Simulation summary

compound, case, method, remark, hole capture barrier from Marcus theory (initial charge state -1) [eV]
m-HfO2, "complex of a vacancy on the O sublattice and Sr on the Hf site (V_O–Sr_Hf), on the O site with 3 Hf neighbours at a mean 2.08 Å, net spin 0 μB at charge 0 and 1 μB at charge -1", DD-r2SCAN, "the host also self-traps holes; such barriers missed their lab check, and real ones can be far lower", 2.07